1. Ca2YAl9 (R-3m), neutral Ca-on-Al antisite (site 2 of 3), 48-atom cell, from the pure elements: r2SCAN (remark: doubtful) defect formation energy 1.09 eV
2. AsOF (P21), neutral H interstitial, 36-atom cell, from the pure elements: rVV10 defect formation energy 1.03 eV